DFT results

According to r2SCAN meta-GGA, an O atom (bonded to 2 Ga and 1 Zn at 1.82 to 1.91 Å) in a-InGaZnO4 (pristine, quenched model 8) (remark: such values missed their lab check; a learned potential made the glass) has a ¹⁷O quadrupolar coupling constant C_Q of 5.13 MHz and an EFG tensor asymmetry of 0.10.